Calculated properties

1. Mg2Ag7In2 (Imm2): r2SCAN volume 19.1 Å³ per atom
2. Ag2CuCoO4 (P2/m): r²SCAN+U magnetic moment 0.00 μB per atom